First-principles data

r2SCAN+rVV10 predicts that a top In atom (originally bonded to 3 O and 3 F) carrying 2 acac (the surface has 2 F fewer) on fluorinated (111) surface of cubic bixbyite In₂O₃, 3.4 F atoms/nm² (surface unit cell of 1.78 nm²) (remark: a state may be metastable) has a net Bader charge on the In atom of 1.98 e, a total Bader charge of the ligands of -1.38 e, a Δz(In), outward positive of 0.07 Å, a minimum bond length of the In atom to the surface of 2.08 Å and a number of unbroken bonds between the In atom and the surface of 4.